Calculated properties

[r2SCAN] α-AlF3 (R-3c), O interstitial defect: nearest-neighbour O–F distance, charge state +1 = 1.34 Å, nearest-neighbour O–F distance, charge state 0 = 1.43 Å, nearest-neighbour O–Al distance, charge state -1 = 1.73 Å